Simulation summary

- C2H8FN4O4P (Cc), -1.5% uniaxial strain along [001], other dimensions held: r2SCAN+rVV10 theoretical band gap E$_g$ 5.54 eV
- C$_9$H$_8$ClNO$_3$ (P-1, no. 2), P = 3 GPa: LDA theoretical band gap E$_g$ 2.84 eV
- SrHfSe$_3$ (strontium hafnium selenide) (Amm2, no. 38), in the unit cell of BaHfSe$_3$: HSE06 theoretical band gap E$_g$ 0.80 eV
- SbSeCl (P6$_3$mc, no. 186): r2SCAN+D3(BJ) theoretical band gap E$_g$ 1.13 eV
- Al$_3$GaP$_4$ (Pmm2, no. 25): GAM theoretical band gap E$_g$ 2.18 eV
- MgIn2ZrN4 (Pmm2): HISS theoretical band gap E$_g$ 1.82 eV
- ZrCaPI (R3m, no. 160), in the unit cell of SrZrPI: sX-LDA theoretical band gap E$_g$ 0.00 eV
- Zn$_2$Be$_2$MgS$_5$ (R3m, no. 160), ε$_{biax}$ = -3% in the (10-10) plane: mBJ theoretical band gap E$_g$ 3.89 eV
- wurtz-stannite Ag2HgGeS4 (Pmn21): HSE12s theoretical band gap E$_g$ 1.48 eV
- C$_4$H$_{12}$F$_4$O$_2$Se$_2$Sn$_2$ (P-1, no. 2): r2SCAN+D3(BJ) theoretical band gap E$_g$ 4.02 eV
- Ca2CoPt3 (C2/m): HISS theoretical band gap E$_g$ 0.00 eV
- FeWV$_6$ (Amm2, no. 38), ε$_{biax}$ = +1% in the (001) plane: SG4 theoretical band gap E$_g$ 0.00 eV